Simulation summary

a-HfO₂ on monolayer WSe₂, Se vacancy (charge 0; 1.6 Å into the monolayer WSe2 from the interface; nearest its centre are W at 2.4 Å, W at 2.4 Å and W at 2.5 Å) in a stack
functional: PBEsol on HSE06+D3(BJ) geometries
remark: atoms' shifts narrowly missed their lab check; one small model of the interface
initial-state ΔBE(W 4f) due to the defect (avg. of 2 atoms, 2.4 Å from defect center): 0.06 eV
defect-induced initial-state W 4f core-level shift for one atom 2.5 Å from the defect center: 0.05 eV
defect-induced initial-state O 1s core-level shift for one atom 3.0 Å from the defect center: -0.05 eV
initial-state ΔBE(Se 3d) due to the defect (avg. of 2 atoms, 3.1 Å from defect center): 0.01 eV
initial-state ΔBE(Se 3d) due to the defect (avg. of 3 atoms, 3.2 Å from defect center): -0.01 eV
defect-induced initial-state Se 3d core-level shift for one atom 3.3 Å from the defect center: 0.00 eV